| formula | space group | system | method | remark | result |
|---|---|---|---|---|---|
| decomposition of adsorbed PO to adsorbed atomic O and P on silicon-terminated PtSi(011) (b < a < c axis convention) | - | - | r²SCAN+rVV10//rev-vdW-DF2 | the same calculation in rev-vdW-DF2 missed its lab check | activation barrier from the adsorbed reactant 1.15 eV |
| α-quartz SiO2 | P3221 | B on Si's site next to Ge on Si's site, charge 0, spin 1/2, about C1 symmetry, nucleus: Ge with 4 O at 1.72 to 1.77 Å, part of the defect, 1.77 Å from the atom with the most spin | r²SCAN on HSE06 geometries | - | quadrupole coupling eQVzz/h of ⁷³Ge -10.4 MHz; net spin on the atom (in its Voronoi cell) -0.009 electrons |
| monoclinic ZrO2 | P21/c | F on O's site next to a vacancy of O, charge +1, on the O site with 4 Zr at 2.15 to 2.27 Å and the O site with 3 Zr at 2.05 to 2.16 Å, atom: O with 4 Zr at 2.13 to 2.33 Å, 2.6 Å from the defect | r²SCAN ΔSCF | such values missed their lab check | core-level O 1s binding-energy shift (relative to the same site in the perfect crystal) 0.37 eV; core-level O 1s binding-energy shift (relative to the mean over O's sites in the perfect crystal) 0.60 eV; initial-state part of the O 1s shift (relative to the same site in the perfect crystal) 0.44 eV; final-state (screening) part of the O 1s shift (relative to the same site in the perfect crystal) -0.07 eV |
| reaction CH* → C* + H* on Si-terminated IrSi(011) (axes b < a < c) | - | - | rev-vdW-DF2 | this method missed its lab check; the surface itself rearranges | activation barrier from the adsorbed reactant 1.43 eV |
| metathesis reaction NbCl<sub>5</sub> + AlI<sub>3</sub> → NbCl<sub>4</sub>I + AlClI<sub>2</sub> in the gas phase | - | - | collision-limit rate theory on r²SCAN-D4//ωB97X-D3(BJ) | not checked against measurements; no saddle was found, and the real rate may be far lower | log10 of an upper bound on the rate constant in cm³ molecule⁻¹ s⁻¹ (100 °C, high-pressure limit) -9.8; log10 of an upper bound on the rate constant in cm³ molecule⁻¹ s⁻¹ (200 °C, high-pressure limit) -9.7; log10 of an upper bound on the rate constant in cm³ molecule⁻¹ s⁻¹ (300 °C, high-pressure limit) -9.7; log10 of an upper bound on the rate constant in cm³ molecule⁻¹ s⁻¹ (400 °C, high-pressure limit) -9.7 |
| wz-AlN:Zn,Ti with 16.7% Zn and 16.7% Ti as percentages of all cation sites | - | (0001)-oriented film at +1% biaxial strain, single Al<sub>32</sub>Zn<sub>8</sub>Ti<sub>8</sub>N<sub>48</sub> special quasirandom structure | r²SCAN+rVV10 | - | mean Born effective charge of Al (perpendicular to c) 2.67 e; mean Born effective charge of Al (along c) 2.82 e; mean Born effective charge of Zn (perpendicular to c) 1.86 e; mean Born effective charge of Zn (along c) 2.02 e; mean Born effective charge of Ti (perpendicular to c) 3.50 e; mean Born effective charge of Ti (along c) 3.89 e |
| Cu | #225 | Cl_Cu-O_i pair, 108-site supercell, pair separation 3.53 Å, 1 common host neighbor, O coordinated by 6 Cu | RPBE on rescaled r²SCAN geometries | not checked against measurements | binding energy (positive if they attract) 0.053 eV |
| 3C-SiC | F-43m | S on C's site, charge +2, no free-carrier scattering, 1e20 defects/cm³ | PBEsol (partly with r²SCAN force constants) + T-matrix and Boltzmann transport | the same calculation in r2SCAN missed its lab check on dopants that give free carriers; the defect's scattering is probably a little low; may not be converged in the phonon mesh | lattice thermal conductivity at 300 K (free paths limited by boundaries to 20 nm) 30.5 W/(m K); lattice thermal conductivity at 300 K (free paths limited by boundaries to 100 nm) 71.7 W/(m K); lattice thermal conductivity at 300 K (free paths limited by boundaries to 1000 nm) 147 W/(m K) |
| gaseous ScCl2(OMe) | - | name: dichloro(methoxo)scandium | ωB97M-V//ωB97X-D3(BJ) | - | change in the cation's energy on relaxing from the neutral's geometry -0.68 eV; change in the anion's energy on relaxing from the neutral's geometry -0.25 eV |
| (0001) slab in vacuum with 3 cation layers cleaved from bulk wurtzite AlN (space group P6_3mc) | - | bare, faces named by its polarization as cut | one-shot HSE06 on r²SCAN+rVV10 orbitals and geometries | not checked against measurements; the film left that phase as it relaxed, and what it became depends on the search; the k-mesh can miss a band edge | ionisation energy (polarization's positive face) 6.41 eV; ionisation energy (polarization's negative face) 6.41 eV; electron affinity (polarization's positive face) 1.29 eV; electron affinity (polarization's negative face) 1.29 eV; calculated band gap (counting any surface states) 5.12 eV |
| an isolated pair of neutral Mg and Ir atoms | - | lowest electronic state found, relative to the separate atoms | scalar-relativistic Hartree-Fock | not checked against measurements | interaction energy (0.25 Å apart) 8739.6 eV; interaction energy (0.3 Å apart) 5573.5 eV; interaction energy (0.35 Å apart) 3739.8 eV; interaction energy (0.4 Å apart) 2611.1 eV; interaction energy (0.45 Å apart) 1866.8 eV; interaction energy (0.5 Å apart) 1353.8 eV |
| Cu4Al | P213 | r2SCAN structure | r²SCAN + Boltzmann transport with a constant mean free path | not checked against measurements | transverse orbital magnetoresistance Δρ/ρ (averaged over three axes, with field times mean free path at 100 T nm) 2.3 %; transverse orbital magnetoresistance Δρ/ρ (averaged over three axes, with field times mean free path at 1000 T nm) 50 %; longitudinal orbital magnetoresistance Δρ/ρ (averaged over three axes, with field times mean free path at 100 T nm) 1.0 %; longitudinal orbital magnetoresistance Δρ/ρ (averaged over three axes, with field times mean free path at 1000 T nm) 17 % |
| amorphous InGaZnO<sub>4</sub> | - | O atom (of a hydroxyl; neighbours In at 2.23 Å (which has 5 O), In at 2.28 Å (6 O), In at 2.52 Å (6 O); H at 0.974 Å; 0.97 Å from the defect) at interstitial H (charge +1; as a hydroxyl; nearest metals In at 2.4 Å, In at 2.6 Å, Ga at 2.9 Å, In at 3.0 Å and Ga at 3.1 Å) | r²SCAN | such values missed their lab check; a learned potential made the glass | quadrupole coupling C_Q of ¹⁷O -6.12 MHz; field-gradient asymmetry η 0.80 |
| gas-phase formation of GeCl<sub>3</sub>OCHO and HCl from GeCl<sub>4</sub> and HCOOH by protonolysis | - | - | transition-state theory with Eckart tunneling on CCSD(T)//ωB97X-D3(BJ) | the same calculation in ωB97M-V missed its lab check on rates; its basis overbinds saddles with such heavy atoms, so the barrier is probably too low | log10 of the rate constant in cm³ molecule⁻¹ s⁻¹ (100 °C, high-pressure limit) -26.0; log10 of the rate constant in cm³ molecule⁻¹ s⁻¹ (200 °C, high-pressure limit) -23.5; log10 of the rate constant in cm³ molecule⁻¹ s⁻¹ (300 °C, high-pressure limit) -21.9; log10 of the rate constant in cm³ molecule⁻¹ s⁻¹ (400 °C, high-pressure limit) -20.7 |
| a stack of HfO2/SiO2 on Si0.5Ge0.5(001) strained to Si | - | interface 2, the first interface of SiO2 with HfO2 | r²SCAN | one small model of the interface; the alloy is an ordered stand-in; the same calculation in HSE06 missed its lab check | valence band offset (VBM of amorphous SiO2 less that of amorphous HfO2) -0.23 eV; conduction band offset (CBM of amorphous HfO2 less that of amorphous SiO2) -1.69 eV |
| amorphous In-Ga-Zn-O (In:Ga:Zn = 1:4:1) | - | Ga atom (bonded to 4 O; 2.77 Å from the defect) at an O vacancy (charge +2; the missing O was bonded to 1 In and 2 Ga; nearest metals In at 2.2 Å, Ga at 2.7 Å, Ga at 2.8 Å, In at 3.3 Å and Ga at 3.5 Å) | r²SCAN | such values missed their lab check; a learned potential made the glass | quadrupole coupling C_Q of ⁷¹Ga 43.3 MHz; field-gradient asymmetry η 0.63 |
| gas-phase ion-pair formation e⁻ + Ru(CO)4(NCMe) → Ru(CO)3(NCMe)⁻ + CO⁺ + e⁻ | - | NCMe: acetonitrile | B2GP-PLYP-D3(BJ)//ωB97X-D3(BJ) | not checked against measurements | thermochemical threshold energy at 0 K 14.34 eV |
| the gas-phase oxidative addition Rh(acac)(CO) + N2H4 → Rh(acac)(NH2)2(CO) | - | acac: acetylacetonate | ωB97X-D3(BJ) | - | Hirshfeld charge on the Rh in the product 0.51 e |
| bixbyite In2O3 | Ia-3 | Se on O's site | r²SCAN | - | Bader charge of the Se atom (defect charge +6) 2.04 e; Bader charge of the Se atom (defect charge +4) 0.95 e; Bader charge of the Se atom (defect charge +2) -0.08 e; Bader charge of the Se atom (defect charge 0) -0.83 e |
| a-InZnO (In:Zn = 2:1) | - | Zn atom (bonded to 4 O; 3.98 Å from the defect) at an O vacancy holding one H (charge +1; as H on metal; the missing O was bonded to 3 In; nearest metals In at 2.0 Å, In at 2.1 Å, In at 2.8 Å, In at 3.3 Å and In at 3.7 Å) | HSE06 on r²SCAN geometries | such values missed their lab check; a learned potential made the glass | quadrupole coupling C_Q of ⁶⁷Zn -25.8 MHz |
| Ga(C<sub>5</sub>H<sub>11</sub>N)Cl<sub>3</sub>(s) (C<sub>5</sub>H<sub>11</sub>N = C<sub>1</sub>CCNCC<sub>1</sub> in SMILES notation) | - | 2 formula units per primitive cell of the P-1 molecular crystal | rev-vdW-DF2 | this method missed its lab check on differences between like compounds | change in zero-point energy on sublimation -1.7 kJ/mol |
| the gas-phase dissociative ionization e⁻ + GaCl2(OH2) → GaCl(OH2)⁺ + Cl + 2 e⁻ | - | - | CCSD(T)//ωB97X-D3(BJ) | not checked against measurements | thermochemical threshold energy at 0 K 10.94 eV |
| borosilicate glass with an atomic ratio B:Si = 4:15 (modeled as Si<sub>30</sub>B<sub>8</sub>O<sub>72</sub>) | - | one Ar atom, at one supercell's bottleneck, ringed by 7 Si, 1 B and 8 O atoms and centred 1.94 Å from the nearest atom of the empty host, with a closest Ar–O contact of 2.65 Å | r²SCAN on r²SCAN+rVV10 geometries | not checked against measurements; the glass is a bond-switching model | barrier to permeation (highest point of the easiest path through the glass, relative to the free gas) 1.56 eV; barrier to diffusion (highest point of the easiest path through the glass, relative to the lowest site) 1.62 eV |
| gas-phase DEA reaction ZrCl<sub>3</sub>(OAc) + e⁻ → ZrCl<sub>2</sub>(OAc) + Cl⁻ | - | - | B2GP-PLYP-D3(BJ)//ωB97X-D3(BJ) | not checked against measurements | thermochemical threshold energy at 0 K 1.27 eV |